Computed values

With r2SCAN, we obtain for CsRbHgF6 (P3m1) (remark: doubtful: the average over energy may be far from the value at the Fermi level itself, and can even change the other way) a density of states N(E) averaged over approximately E_F ± 0.2 eV of 1.073 states/eV per atom.
Calculations on ThCr2Si2-type Co2Si2Sr (No. 139) (-1% isotropic strain within the (001) plane) with r2SCAN+rVV10 yield a density of states N(E) averaged over approximately E_F ± 0.2 eV of 0.312 states/eV per atom, an E_strain of 2.343 meV/atom and a direction-averaged in-plane stress σ_ip (positive for tension) of -2.216 GPa.
With HSE06, we obtain for Au3La2Zn (No. 25) a density of states N(E) averaged over approximately E_F ± 0.2 eV of 0.583 states/eV per atom.
With HSE06, we obtain for AlNiSc2 (No. 123) (cell parameters taken from Sc2NiIn) a density of states N(E) averaged over approximately E_F ± 0.2 eV of 0.438 states/eV per atom.
With r2SCAN, we obtain for AgNi2Zn (No. 123) (pressurized to 6 GPa) a density of states N(E) averaged over approximately E_F ± 0.2 eV of 0.366 states/eV per atom and an average Fermi velocity of 5.255 10⁵ m/s.
With r2SCAN, we obtain for P2Pd2Sr (No. 123) a density of states N(E) averaged over approximately E_F ± 0.2 eV of 0.310 states/eV per atom, a directionally averaged bare plasma frequency of 4.444 eV, an unscreened plasma energy in the basal plane of 4.327 eV, a c-axis Drude plasma frequency of 4.667 eV, an orientation-averaged ρλ product of 17.24 10⁻¹⁶ Ω m² and a basal-plane ρλ of 18.61 10⁻¹⁶ Ω m².
Calculations on GaN2STi4 (No. 187) with HSE06 yield a density of states N(E) averaged over approximately E_F ± 0.2 eV of 0.393 states/eV per atom.
With LDA (VWN), we obtain for Ru5Ti (No. 65) a density of states N(E) averaged over approximately E_F ± 0.2 eV of 1.068 states/eV per atom.
With LDA, we obtain for CaGeN (No. 129) (ε = +3% along [001], all other strain components zero) a density of states N(E) averaged over approximately E_F ± 0.2 eV of 0.183 states/eV per atom.
Calculations on B2 RuSi (uniaxial [111] strain of -3.6%) with MS2 yield a density of states N(E) averaged over approximately E_F ± 0.2 eV of 0.103 states/eV per atom.
With HSE06, we obtain for GeMoTi (No. 129) a density of states N(E) averaged over approximately E_F ± 0.2 eV of 0.535 states/eV per atom.
With WC, we obtain for MoNbSi4 (No. 123) a density of states N(E) averaged over approximately E_F ± 0.2 eV of 0.248 states/eV per atom.